Calculated properties

According to DFT (PBE), Sr2InSbN4 in C2/m (+0.75% biaxial strain in the (001) plane) has a cell volume per atom of 15 Å^3/atom.
According to DFT (PBEsol), Ru2CoNi2Si10 in R3m (at 12 GPa) has a cell volume per atom of 13 Å^3/atom.
At the DFT (PBEsol) level, YGaSi in P-62m shows a cell volume per atom of 19 Å^3/atom.
According to rev-vdW-DF2, Cd2ZnO3 in P4mm has a cell volume per atom of 13 Å^3/atom.
At the revTPSS level, Pb4CdSeTe4 in R3m shows a cell volume per atom of 32 Å^3/atom.
According to DFT (PBE), Ni2InSb in Pmn21 has a cell volume per atom of 17 Å^3/atom.
At the DFT (r2SCAN) level, WMoAgAl5 in P4/mmm (+2.4% biaxial strain in the (100) plane) shows a cell volume per atom of 16 Å^3/atom.
At the DFT (r2SCAN) level, Ta2NbPS10 in Pmm2 (at 0.5 GPa) (remark: doubtful: the cell's symmetry or starting geometry may have kept it from a lower structure) shows a cell volume per atom of 22 Å^3/atom.
According to SevenNet-l3i5 (machine-learned potential), NiAg in R-3m (+1% uniaxial strain along [0001]) has a cell volume per atom of 15 Å^3/atom.
According to DFT (PBE), SrZrZn4Si4 in P4mm has a cell volume per atom of 18 Å^3/atom.
At the MACE-MPA-0 (machine-learned potential) level, KScPb2Se6 in Amm2 shows a cell volume per atom of 37 Å^3/atom.
According to Stillinger-Weber (force field), CdHgZnTe3 in P3m1 has a cell volume per atom of 32 Å^3/atom.